DFT results

Calculations on the recoil ejection of SiCl from the surface of surface formed when 1.7 Cl atoms per nm² are added to clean Si(100) with p(2×2) dimer buckling (single 9.227 eV recoil event, entire SiCl fragment knocked perpendicularly away from the surface, initially held by 3 Si–Si bonds with its Si atom 1.93 Å lower than the highest atom, lateral cell area 1.18 nm², 0 K) with r²SCAN molecular dynamics yield a maximum substrate atom displacement at the moment of SiCl escape of 1.30 angstrom.